Computed values

Compound, Symmetry, Theory, R2SCAN gap with the coupling [eV]
CsAl(SeO₄)₂, C2/m, r²SCAN with spin–orbit coupling, 4.31
SD-Li₂PO₂N, -, r²SCAN with spin–orbit coupling, 6.53